First-principles data

With PBEsol, we obtain for Li2FeNi3O8 (R-3m) (+1.5% uniaxial strain along [0001]) (remark: doubtful) an average lateral strain of -0.418 %.